Relaxed structures from a DFT study of Au on B's site at the As core of the 90° Shockley partial in BAs (F-43m)

They can include metastable forms and reference structures, such as a clean host or a free molecule. Learned potentials proposed many of the starting structures, and made any amorphous part.

The defect in the dipole's cell (As288AuB287), relaxed in r2SCAN:
576
Lattice="16.5858 -16.6472 0.0114 18.557 16.6472 -0.0169 0 0 13.5337" pbc="T T T"
As 17.342 -14.204 0.019
B 19.25 -13.494 0.02
As 13.294 -11.444 0.008
As 19.159 -11.422 0.014
B 15.246 -10.739 0.013
B 21.074 -10.702 0.01
As 15.206 -8.657 0.01
As 21.044 -8.649 0.01
B 17.163 -7.968 0.012
As 17.176 -5.894 0.013
As 22.989 -5.915 0.009
B 24.935 -5.257 0.026
B 7.257 -5.166 0.002
B 13.268 -5.169 0.005
B 19.137 -5.21 0.013
As 24.969 -3.205 0.038
As 30.649 -3.23 0
As 13.341 -3.083 0.008
As 19.209 -3.141 0.016
B 21.171 -2.469 0.012
B 3.216 -2.425 0.02
B 15.353 -2.414 0.012
As 15.565 -0.341 0.026
B 17.547 0.35 0.011
B 0.995 0.355 0.03
As 23.436 2.322 0.036
As 17.767 2.424 0.014
As 30.036 2.363 0.004
As 6.493 2.49 0.004
As 12.057 2.554 0.025
B 19.748 3.118 0.016
B 31.965 3.124 0.004
B 13.992 3.178 0.011
As 14.072 5.228 0.012
As 19.875 5.194 0.009
B 16.014 5.903 0.008
B 21.858 5.881 0.008
As 10.252 7.978 -0.003
As 16.051 7.963 0.008
As 21.899 7.968 0.002
B 12.191 8.637 0.018
B 17.992 8.66 0.003
B 23.867 8.67 -0.003
As 12.184 10.676 0.036
As 17.977 10.731 0.001
As 23.855 10.766 -0.004
B 14.108 11.369 0
B 19.914 11.435 -0.002
As 19.84 13.51 -0.002
B 15.949 14.175 -0.007
B 26.915 -2.579 0.11
As 2.993 -0.335 0.062
B 6.743 0.395 0.074
B 11.601 0.569 0.296
As 27.234 -0.584 0.401
B 9.948 0.564 0.991
As 29.501 -0.557 1.543
As 9.324 2.542 1.527
B 10.282 -5.122 1.645
As 10.303 -3.002 1.588
B 7.365 5.967 1.644
As 14.43 -14.216 1.708
B 16.351 -13.5 1.709
As 16.244 -11.428 1.704
As 22.043 -11.396 1.692
B 12.254 -10.789 1.695
B 18.179 -10.73 1.704
As 12.238 -8.672 1.691
As 18.14 -8.66 1.702
As 23.933 -8.65 1.681
B 8.29 -7.96 1.699
B 14.214 -7.97 1.702
B 20.081 -7.963 1.702
B 25.876 -8.004 1.699
As 25.874 -5.976 1.711
As 14.229 -5.875 1.704
As 20.095 -5.9 1.703
As 8.29 -5.832 1.69
B 16.211 -5.197 1.706
B 22.045 -5.222 1.702
As 22.109 -3.156 1.705
As 4.243 -3.098 1.713
As 16.287 -3.117 1.712
B 29.705 -2.584 1.701
B 24.064 -2.491 1.724
B 6.2 -2.363 1.725
B 12.384 -2.353 1.682
B 18.274 -2.432 1.707
As 18.459 -0.359 1.704
As 24.243 -0.407 1.699
B 20.452 0.334 1.688
B 33.244 0.344 1.683
B 14.687 0.364 1.729
As 14.886 2.441 1.707
As 20.652 2.411 1.737
As 3.647 2.456 1.704
B 28.921 2.954 1.72
B 16.844 3.126 1.71
B 22.639 3.068 1.749
B 5.521 3.196 1.686
B 11.173 3.305 1.686
As 28.819 5.106 1.677
As 16.955 5.198 1.702
As 22.835 5.163 1.694
As 11.202 5.309 1.695
B 13.139 5.934 1.701
B 18.917 5.892 1.701
B 24.844 5.854 1.698
As 13.158 7.971 1.708
As 18.961 7.968 1.697
As 24.864 7.98 1.698
B 15.089 8.655 1.7
B 20.92 8.666 1.694
As 15.075 10.709 1.7
As 20.908 10.749 1.692
B 16.995 11.417 1.693
B 22.861 11.463 1.691
As 16.924 13.484 1.687
B 18.834 14.2 1.689
As 18.626 16.291 1.695
B 27.805 -5.32 1.759
As 27.8 -3.292 1.808
As 12.724 -0.282 1.769
B 3.968 0.377 1.765
As 6.034 -0.264 1.865
B 26.24 0.217 2
As 26.901 2.156 1.951
As 9.844 -0.235 3.025
B 8.349 3.278 3.247
B 9.401 -2.298 3.288
As 32.29 -0.385 3.344
B 30.256 0.305 3.318
As 8.331 5.3 3.315
As 17.345 -14.203 3.401
B 19.251 -13.49 3.403
As 13.289 -11.45 3.388
As 19.157 -11.425 3.395
B 15.242 -10.742 3.392
B 21.075 -10.721 3.391
As 9.279 -8.687 3.386
As 15.207 -8.661 3.392
As 21.04 -8.666 3.391
B 11.25 -7.956 3.378
B 17.164 -7.97 3.393
B 22.97 -7.985 3.38
As 17.18 -5.894 3.394
As 22.971 -5.947 3.392
As 11.256 -5.835 3.364
B 24.912 -5.325 3.398
B 13.251 -5.161 3.396
B 19.141 -5.205 3.395
B 7.307 -5.108 3.392
As 24.921 -3.309 3.409
As 30.645 -3.211 3.41
As 13.305 -3.065 3.407
As 19.218 -3.134 3.395
As 7.297 -2.97 3.388
B 21.182 -2.451 3.394
B 3.199 -2.43 3.397
B 15.334 -2.41 3.408
As 21.344 -0.375 3.383
As 2.975 -0.339 3.412
As 15.541 -0.336 3.446
B 17.546 0.35 3.42
B 23.3 0.292 3.361
B 1.002 0.357 3.388
B 11.784 0.395 3.443
As 17.758 2.424 3.413
As 23.696 2.353 3.412
As 30.017 2.38 3.385
As 12.019 2.482 3.374
As 6.471 2.559 3.391
B 13.966 3.142 3.396
B 19.729 3.116 3.418
B 31.961 3.116 3.382
As 25.846 5.112 3.401
As 14.059 5.208 3.393
As 19.878 5.195 3.394
B 27.839 5.83 3.379
B 16.006 5.891 3.393
B 21.869 5.88 3.387
B 10.25 5.969 3.378
As 10.252 7.993 3.391
As 16.045 7.954 3.39
As 21.908 7.974 3.385
B 12.195 8.636 3.404
B 17.987 8.655 3.389
B 23.881 8.687 3.388
As 12.19 10.668 3.425
As 17.972 10.726 3.385
As 23.883 10.795 3.38
B 14.104 11.381 3.398
B 19.908 11.429 3.382
As 19.831 13.503 3.378
B 15.943 14.179 3.377
B 26.826 -2.63 3.535
B 25.825 2.985 3.483
B 6.925 0.563 3.69
As 26.499 -0.648 3.864
B 8.568 0.558 4.4
As 9.186 2.522 4.927
As 10.289 -3.006 5.037
As 24.212 -0.578 4.955
B 33.234 0.345 5.045
B 7.372 5.955 5.031
As 14.42 -14.218 5.087
B 16.346 -13.506 5.093
As 16.24 -11.432 5.086
As 22.041 -11.388 5.09
B 12.285 -10.753 5.079
B 18.176 -10.735 5.087
As 12.253 -8.656 5.071
As 18.136 -8.665 5.086
As 23.938 -8.653 5.068
B 8.288 -7.97 5.08
B 14.222 -7.961 5.081
B 20.075 -7.973 5.083
B 25.874 -7.99 5.092
As 25.874 -5.96 5.104
As 14.237 -5.874 5.081
As 20.085 -5.914 5.086
As 8.289 -5.846 5.078
B 27.814 -5.321 5.135
B 16.218 -5.195 5.085
B 22.028 -5.247 5.083
B 10.273 -5.127 5.061
As 22.074 -3.199 5.088
As 4.224 -3.117 5.08
As 16.301 -3.118 5.089
B 24.012 -2.59 5.086
B 29.663 -2.513 5.09
B 6.159 -2.367 5.078
B 18.288 -2.428 5.088
B 12.334 -2.349 5.12
As 18.485 -0.354 5.099
As 29.483 -0.418 5.053
B 20.464 0.343 5.082
B 3.85 0.374 5.116
As 14.866 2.439 5.1
As 20.714 2.414 5.092
As 3.647 2.462 5.083
B 16.832 3.121 5.097
B 22.742 3.09 5.09
B 28.963 3.08 5.087
B 5.527 3.216 5.088
B 11.122 3.178 5.06
As 11.173 5.237 5.065
As 16.954 5.196 5.087
As 22.845 5.175 5.08
As 28.881 5.169 5.07
B 24.847 5.848 5.078
B 13.117 5.9 5.084
B 18.919 5.889 5.085
As 13.146 7.949 5.091
As 18.96 7.964 5.08
As 24.87 7.962 5.072
B 15.083 8.638 5.081
B 20.919 8.657 5.078
As 15.074 10.692 5.08
As 20.904 10.74 5.072
B 16.993 11.416 5.075
B 22.854 11.449 5.071
As 16.927 13.488 5.07
B 18.84 14.201 5.07
As 18.639 16.292 5.058
As 27.805 -3.296 5.176
As 5.8 -0.284 5.169
As 12.49 -0.26 5.243
B 14.567 0.37 5.15
As 26.987 2.338 5.181
B 27.53 0.294 5.333
As 8.674 -0.265 6.403
As 11.271 -5.855 6.745
B 9.136 -2.328 6.661
As 21.419 -0.379 6.742
As 32.364 -0.378 6.745
B 23.469 0.3 6.718
B 30.42 0.299 6.714
B 8.346 3.257 6.66
As 8.323 5.284 6.718
As 17.352 -14.203 6.781
B 19.257 -13.493 6.784
As 13.296 -11.442 6.774
As 19.161 -11.422 6.779
B 15.247 -10.737 6.778
B 21.076 -10.702 6.777
As 9.282 -8.68 6.773
As 15.208 -8.655 6.776
As 21.044 -8.649 6.776
B 11.257 -7.964 6.761
B 17.165 -7.965 6.778
B 22.98 -7.965 6.763
As 17.18 -5.89 6.78
As 22.988 -5.918 6.776
B 24.934 -5.263 6.794
B 7.256 -5.168 6.768
B 13.263 -5.175 6.772
B 19.143 -5.203 6.779
As 24.964 -3.213 6.807
As 30.646 -3.227 6.765
As 7.19 -3.076 6.764
As 13.339 -3.088 6.775
As 19.221 -3.129 6.782
B 21.191 -2.451 6.776
B 3.215 -2.422 6.784
B 15.352 -2.416 6.778
As 2.995 -0.334 6.826
As 15.567 -0.341 6.793
B 17.551 0.35 6.778
B 0.998 0.356 6.794
B 6.744 0.395 6.84
As 17.78 2.422 6.782
As 23.746 2.369 6.758
As 30.013 2.374 6.772
As 6.493 2.489 6.77
As 12.053 2.554 6.793
B 25.821 3.013 6.807
B 19.774 3.116 6.782
B 31.957 3.127 6.768
B 13.985 3.179 6.78
As 25.849 5.131 6.77
As 14.07 5.228 6.779
As 19.885 5.192 6.776
B 27.843 5.842 6.76
B 10.248 5.946 6.755
B 16.012 5.905 6.775
B 21.872 5.872 6.776
As 10.252 7.976 6.765
As 16.05 7.964 6.774
As 21.904 7.96 6.77
B 12.192 8.632 6.788
B 17.989 8.662 6.77
B 23.874 8.655 6.765
As 12.186 10.668 6.807
As 17.976 10.732 6.766
As 23.858 10.754 6.761
B 14.106 11.371 6.766
B 19.912 11.435 6.764
As 19.841 13.511 6.763
B 15.946 14.177 6.759
B 26.908 -2.589 6.883
B 11.599 0.57 7.063
As 27.216 -0.592 7.183
B 9.947 0.564 7.757
As 29.501 -0.555 8.317
As 9.322 2.542 8.294
As 23.934 -8.649 8.449
B 10.281 -5.122 8.41
As 10.303 -3.003 8.353
B 12.384 -2.353 8.448
B 20.475 0.34 8.447
B 33.249 0.346 8.443
B 7.365 5.967 8.411
B 22.859 11.471 8.448
As 14.45 -14.213 8.456
B 16.364 -13.497 8.466
As 16.251 -11.426 8.467
As 22.044 -11.396 8.459
B 12.268 -10.781 8.464
B 18.183 -10.728 8.469
As 12.242 -8.669 8.458
As 18.143 -8.657 8.468
B 8.292 -7.96 8.465
B 14.217 -7.967 8.468
B 20.083 -7.961 8.468
B 25.876 -8.004 8.467
As 25.874 -5.975 8.48
As 14.231 -5.873 8.47
As 20.097 -5.897 8.47
As 8.291 -5.834 8.455
B 27.806 -5.323 8.527
B 16.214 -5.194 8.472
B 22.046 -5.219 8.469
As 22.11 -3.152 8.473
As 4.242 -3.094 8.474
As 16.292 -3.114 8.477
B 29.706 -2.584 8.467
B 24.063 -2.491 8.491
B 6.199 -2.361 8.489
B 18.281 -2.428 8.472
As 18.473 -0.354 8.466
As 24.233 -0.407 8.464
As 12.724 -0.282 8.534
B 3.969 0.378 8.531
B 14.687 0.365 8.494
As 26.747 2.316 8.535
As 14.885 2.441 8.47
As 20.733 2.41 8.469
As 3.649 2.457 8.47
B 28.9 2.983 8.463
B 16.842 3.127 8.467
B 22.782 3.072 8.482
B 5.523 3.197 8.453
B 11.171 3.305 8.454
As 28.839 5.122 8.451
As 16.957 5.198 8.466
As 22.858 5.166 8.468
As 11.201 5.309 8.463
B 24.863 5.836 8.475
B 13.138 5.934 8.469
B 18.919 5.894 8.463
As 13.159 7.968 8.477
As 18.961 7.969 8.46
As 24.875 7.962 8.457
B 15.089 8.654 8.466
B 20.919 8.666 8.457
As 15.076 10.708 8.465
As 20.908 10.75 8.455
B 16.996 11.418 8.458
As 16.926 13.484 8.45
B 18.835 14.2 8.453
As 18.629 16.291 8.457
As 27.801 -3.295 8.573
As 6.035 -0.263 8.63
B 26.193 0.283 8.706
As 9.844 -0.234 9.791
B 8.348 3.277 10.015
B 22.972 -7.981 10.147
B 11.256 -7.948 10.145
As 11.259 -5.829 10.129
B 9.401 -2.296 10.053
As 32.303 -0.388 10.103
B 23.302 0.304 10.131
B 30.278 0.305 10.077
As 30.067 2.388 10.099
As 12.02 2.482 10.14
B 19.747 3.117 10.144
B 31.992 3.123 10.113
As 8.331 5.3 10.083
B 27.852 5.847 10.149
B 10.249 5.969 10.146
As 21.908 7.98 10.144
B 23.876 8.714 10.126
As 17.973 10.726 10.15
As 23.879 10.81 10.131
B 19.908 11.429 10.147
As 19.832 13.504 10.143
B 15.949 14.176 10.141
As 17.347 -14.203 10.164
B 19.253 -13.489 10.17
As 13.304 -11.443 10.151
As 19.159 -11.423 10.162
B 15.252 -10.737 10.157
B 21.077 -10.719 10.158
As 9.285 -8.673 10.153
As 15.212 -8.657 10.157
As 21.041 -8.663 10.158
B 17.168 -7.966 10.159
As 17.183 -5.892 10.161
As 22.973 -5.941 10.159
B 24.914 -5.316 10.166
B 13.254 -5.158 10.162
B 19.143 -5.202 10.161
B 7.307 -5.101 10.153
As 24.925 -3.295 10.176
As 30.652 -3.218 10.171
As 13.308 -3.062 10.172
As 19.22 -3.131 10.162
As 7.297 -2.966 10.152
B 3.199 -2.429 10.161
B 15.336 -2.408 10.172
B 21.184 -2.446 10.161
As 21.346 -0.371 10.151
As 2.976 -0.338 10.177
As 15.544 -0.335 10.209
B 1.004 0.358 10.153
B 11.785 0.396 10.209
B 17.551 0.351 10.179
As 17.769 2.425 10.156
As 23.713 2.363 10.221
As 6.47 2.559 10.159
B 13.967 3.142 10.16
As 25.853 5.144 10.195
As 14.059 5.207 10.159
As 19.881 5.196 10.152
B 16.007 5.891 10.157
B 21.871 5.884 10.154
As 10.252 7.994 10.159
As 16.046 7.954 10.156
B 12.195 8.636 10.171
B 17.987 8.655 10.153
As 12.192 10.668 10.192
B 14.107 11.377 10.162
B 26.825 -2.599 10.279
B 25.85 3.017 10.253
B 6.924 0.563 10.456
As 26.522 -0.594 10.574
B 8.568 0.557 11.166
As 24.215 -0.552 11.729
As 9.188 2.522 11.694
As 14.42 -14.219 11.846
B 12.3 -10.741 11.843
As 23.938 -8.651 11.835
As 12.263 -8.644 11.837
B 14.23 -7.955 11.847
B 8.289 -7.95 11.841
As 14.24 -5.869 11.847
As 8.291 -5.83 11.841
B 22.03 -5.241 11.85
B 10.277 -5.119 11.826
As 4.223 -3.115 11.846
As 10.291 -2.999 11.803
B 6.159 -2.366 11.844
As 29.524 -0.442 11.809
B 20.454 0.342 11.847
B 33.239 0.343 11.81
As 27.25 2.299 11.758
As 20.665 2.42 11.837
B 29.098 3.095 11.791
B 11.124 3.177 11.827
As 11.174 5.237 11.832
As 16.955 5.196 11.85
As 28.903 5.187 11.829
B 18.918 5.889 11.847
B 7.372 5.956 11.799
B 24.824 5.953 11.82
As 18.961 7.965 11.844
As 24.851 8.03 11.808
B 15.085 8.637 11.848
B 20.919 8.661 11.841
As 15.076 10.691 11.847
As 20.904 10.743 11.837
B 16.995 11.415 11.842
B 22.854 11.452 11.832
As 16.929 13.486 11.836
B 18.842 14.2 11.836
As 18.643 16.292 11.823
B 16.345 -13.506 11.857
As 16.242 -11.432 11.854
As 22.041 -11.387 11.858
B 18.177 -10.734 11.854
As 18.137 -8.664 11.853
B 20.077 -7.971 11.85
B 25.874 -7.986 11.859
As 25.875 -5.955 11.869
As 20.086 -5.912 11.853
B 27.811 -5.307 11.894
B 16.22 -5.193 11.852
As 27.805 -3.276 11.929
As 22.076 -3.192 11.856
As 16.3 -3.118 11.855
B 24.019 -2.569 11.854
B 29.679 -2.525 11.851
B 18.285 -2.429 11.854
B 12.337 -2.346 11.885
As 18.478 -0.355 11.863
As 5.799 -0.283 11.936
B 3.848 0.374 11.883
B 14.57 0.371 11.914
As 14.872 2.44 11.86
As 3.643 2.463 11.852
B 16.841 3.122 11.851
B 22.656 3.097 11.851
B 5.525 3.215 11.856
As 22.835 5.19 11.851
B 13.118 5.9 11.85
As 13.147 7.95 11.858
As 12.492 -0.258 12.008
B 27.606 0.275 12.049
As 8.674 -0.263 13.17
B 9.138 -2.328 13.429
B 8.346 3.257 13.427
As 9.301 -8.642 13.534
B 22.98 -7.963 13.53
B 11.271 -7.943 13.526
As 11.278 -5.84 13.511
As 7.191 -3.071 13.531
As 21.38 -0.412 13.516
As 32.375 -0.381 13.513
B 23.39 0.273 13.509
B 30.438 0.29 13.477
Au 25.744 2.932 13.497
As 8.323 5.284 13.485
As 25.836 5.366 13.476
B 10.249 5.946 13.521
B 27.854 5.886 13.512
